Simulation summary

At the PBEsol level, CuAlSSe [Ama2, No. 40] shows an atomic volume of 19.7 Å³ per atom.
At the MACE-MPA-0 (machine-learned potential) level, Os$_{2}$AlInO$_{8}$ [P$\bar{1}$, No. 2] shows an atomic volume of 11.1 Å³ per atom.
According to PBEsol, Rh substituting for Ca in CaF2 [Fm-3m] (1 in 8) has a computed widest band gap in the vicinity of the Fermi level of 2.483 eV and a computed energy gap between occupied and unoccupied states of 1.445 eV. As measured, undoped CaF2 (Fm-3m) has a band gap of 12.0 eV (298 K).
At the MACE-MPA-0 (machine-learned potential) level, the (101) surface plane of Cu$_{2}$CoBr$_{4}$ [I$\bar{4}$2m, No. 121] (d$_{slab}$ = 14.8 Å) shows an E$_{surf}$ of 0.05 J m-2.